Computed values

Compound & Space group & Case & Functional & Remark & Result \\
\hline
wurtzite aluminium nitride & - & Hg-for-Al substitution, charge +1, spin 1, about Cs symmetry, nucleus: Al with 4 N at 1.88 to 1.90 Å, 1.9 Å from the atom with the most spin, mean of 2 alike & DFT-HSE06 & the isotropic part lacks core polarization & ²⁷Al Fermi contact coupling A_iso -9.97 MHz; ²⁷Al anisotropic hyperfine constant b (A∥ = a + 2b) 0.37 MHz \\
Si–N scission by H₃PO₄(aq) at SiF₂-NH in cyclo-SiF₂NH(SiH₂NH)₃ (Si3N4 cluster model) & - & 3 additional explicit H₂O, etchant at 1 mol L⁻¹, associative reaction path & ωB97M-V/C-PCM//B3LYP-D4 & this method missed its lab check; ωB97M-V's Si-N barriers are far below those from measured etch rates & effective activation Gibbs energy at 25 °C (maximum rise above the lowest preceding minimum, reactants included) 51.7 kJ/mol; log10(k_Eyring/s⁻¹) per bond at 25 °C with 1 mol/L etchant 3.7 \\
H-covered Si(110) (one H on each first-layer Si) after incorporating 3.2 HF units per nm² of surface & - & recoil ejection of SiH2F from the surface, 5.3 eV center-of-mass recoil of SiH₂F along the outward normal, with its Si atom 0.95 Å below the highest atom and 1 Si-Si bond to the substrate, cell area 1.25 nm², T = 0 K, one trajectory & r2SCAN molecular dynamics & - & local moment μ(SiH₂F) (within atomic spheres, t = 11.8 fs) 0.00 μ_B; local moment μ(SiH₂F) (within atomic spheres, t = 23.8 fs) 0.00 μ_B; local moment μ(SiH₂F) (within atomic spheres, t = 38.8 fs) 0.00 μ_B; local moment μ(SiH₂F) (within atomic spheres, t = 55.3 fs) 0.00 μ_B; local moment μ(SiH₂F) (within atomic spheres, t = 77.8 fs) 0.00 μ_B; local moment μ(SiH₂F) (within atomic spheres, t = 109.3 fs) 0.33 μ_B \\
amorphous HfO2 with 6.7 OH per nm², then modified (added HF: 6.7 per nm²) & - & recoil ejection of H2O from the surface, kick along the outward normal to the group H2O as a whole, which has no covalent bonds to the surface and whose H is outermost, 1.19 nm² cell at 0 K & HSE06 on r2SCAN geometries & not checked against measurements; a learned potential made the glass & energy to remove a neutral H₂O fragment to infinity without any relaxation 0.97 eV \\
alpha-diarsenic triselenide & - & Be-for-As substitution, Wyckoff site 4e with 3 Se neighbors at an average distance of 2.42 Å, chemical potentials set to those of the pure elements & DFT-HSE06 & not checked against measurements & defect formation energy E^f for a mid-gap Fermi level -0.57 eV; preferred defect charge q with the electron chemical potential at mid-gap -1 e; defect formation energy of the +1 charge state for EF at the valence band edge -0.57 eV; defect formation energy of the -1 charge state for EF at the valence band edge 0.45 eV \\
a-InGaZnO₄ obtained at a quenching rate of 270 K ps⁻¹ & - & O atom (neighbours Ga at 1.90 Å (which has 5 O), Ga at 2.04 Å (5 O), In at 2.12 Å (6 O), In at 2.30 Å (6 O)), melt-quench model no. 7, without defects, 1 eV smearing, energy calibration from the experimental ZnO peak position & r2SCAN with half a core hole & not checked against measurements; a learned potential made the glass & O K-edge XANES peak height (absolute cross section, peak 1 of 3) 1.09 Mb; cross section at the 2nd of 3 maxima in the O K-edge NEXAFS 0.75 Mb; O K-edge absorption cross section at the 3rd of 3 peaks 0.89 Mb \\
Ru(CH2CHCHCH2)(PhEt) adsorbed on Ru(0001) precovered with 7.5 O per nm² & - & 1.59 nm² cell, PhEt: ethylbenzene & optB88-vdW//rev-vdW-DF2 & the same calculation in rev-vdW-DF2 missed its lab check on clean surfaces; an adsorbate's ring lies on the surface, and has nearly left its metal; an adsorbed state may be short-lived; a bond is so stretched that an adsorbate may be little more than its pieces & change in E_ads with respect to the pristine surface (positive = less strongly bound) 1.00 eV \\
gaseous TiF4(AsH3) & - & name: (arsine)tetrafluorotitanium & CCSD(T)//ωB97X-D3(BJ) & not checked against measurements & vertical ionization potential 11.17 eV; adiabatic ionization energy (AIE) with the cation as a loose complex of fragments 9.50 eV; EA_v 0.59 eV; adiabatic electron affinity 1.68 eV \\
bilayer of MoSiGeN4 (N-Si-N-Mo-N-Ge-N from the bottom) on MoSi2N4 midway between AbBcBbA BcCaCcB and AbBcBbA CaAbAaC stacking & - & atomic planes listed from the bottom, A/B/C for anions, layers strained to share one in-plane unit cell & HSE06-D3(BJ) on r2SCAN+rVV10 geometries & not checked against measurements & electrostatic potential step Δφ across the slab (vacuum above minus below) -587.2 mV \\
indium zinc oxide (amorphous, 2 In per 1 Zn) & - & In atom (with a share of the trapped electrons; neighbours O at 2.14, 2.19, 2.24 and 2.38 Å; nearest metal Zn at 2.84 Å; 1.81 Å from the defect) at an O vacancy holding one H (charge -1; as H on metal; the missing O was bonded to 2 In and 2 Zn; nearest metals Zn at 1.8 Å, In at 1.8 Å, Zn at 2.3 Å, In at 2.3 Å and Zn at 3.3 Å) & r2SCAN ΔSCF & not checked against measurements; a learned potential made the glass; the structure isn't a minimum in HSE06; it may ionize in a larger cell; metals trap two of the electrons, and in HSE06 such forms are almost never as stable as charge +1; without the cell's charged background, about 0.2 eV higher per unit of positive charge & core-electron binding energy shift ΔCEBE of In 3d from the In mean in the defect-free film -0.53 eV \\
pristine (110) face of RuAl & - & ordered monolayer of the phosphonic acid C11H25O3P (R-PO(OH)2 → RPO3H* + ½ H2, R = undecyl), packing density 3.99 molecules/nm², 1 per supercell & rev-vdW-DF2 & not checked against measurements; r2SCAN+rVV10's magnetism here may be an artefact & monolayer formation energy per molecule from the uncoated substrate and the vapor (negative values favorable) -2.73 eV; area-normalized reaction energy with respect to the uncoated substrate and the vapor (negative values favorable) -10.9 eV/nm²; bare-substrate work function 4.95 eV \\
adsorbate-free Ta (110) facet & - & surface Ta atom (bonded to 10 Ta, and to O of the adsorbate; level with the adsorbate-free surface's top heavy atom; one of 5 alike) beside reacted O3 (split into 3 × O (on Ta)), adsorption density 0.81 nm⁻² & r2SCAN ΔSCF on r2SCAN+rVV10 geometries & other products may be lower & binding energy of the Ta 4f7/2 photoemission line (zero at the Fermi level, calibrated using one measured line) 22.34 eV; binding energy offset of the tantalum 4f7/2 photoemission peak from the substrate's own peak 0.77 eV; initial-state component of the Ta 4f7/2 binding energy shift with respect to the substrate line 0.84 eV; final-state component of the Ta 4f7/2 CLS (referenced to the substrate line) -0.07 eV \\
wurtzite zinc monoxide & No. 186 & Ru-for-Zn substitution, charge 0, spin 2, about Cs symmetry, nucleus: Ru with 4 O at 2.08 to 2.21 Å, part of the defect and with the most spin & r2SCAN on HSE06 geometries & transition-metal guests' couplings missed their lab check; the orbital term is left out, and may be large & isotropic HFCC of ¹⁰¹Ru 82.7 MHz; axial component b of the ¹⁰¹Ru hyperfine tensor (A∥ = A_iso + 2b) -8.90 MHz \\
indium zinc oxide (amorphous, 5 In per 1 Zn) & - & O atom (neighbours In at 2.05 Å (which has 4 O), In at 2.07 Å (5 O), In at 2.11 Å (5 O); 2.75 Å from the defect) at an O vacancy (charge 0; the missing O was bonded to 3 In; nearest metals In at 1.9 Å, In at 2.5 Å, In at 2.5 Å, In at 3.1 Å and In at 3.3 Å), 1 eV broadening, energies calibrated against the measured ZnO peak & r2SCAN with half a core hole & such values missed their lab check; a learned potential made the glass; it may ionize in a larger cell & photon energy of the 5th of 5 absorption maxima at the oxygen K edge 545.7 eV \\
an adlayer of CH on Al/Cu-terminated θ-CuAl2(101) & - & 1.41 nm² cell & RPBE//rev-vdW-DF2 & not checked against measurements & E_f per adsorbate at 0.7 nm⁻² (average, referenced to CH₄(g) and H₂(g)) 2.06 eV; E_f per adsorbate at 2.1 nm⁻² (average, referenced to CH₄(g) and H₂(g)) 1.97 eV \\
bare tetragonal SrTiO3(001), SrO-ended & - & ordered monolayer of the thiol C10H5F17S (R-SH → RS* + H*, R = 1H,1H,2H,2H-perfluorodecyl, H* on a surface anion), 1.65 molecules per nm², 1 per cell & rev-vdW-DF2 & - & tail gauche bond count 1 per cell; average number of molecule–surface bonds 5 per molecule; bond length ⟨r(F_mol–Sr_surf)⟩ 2.96 Å; bond length ⟨r(S_mol–Sr_surf)⟩ 3.09 Å \\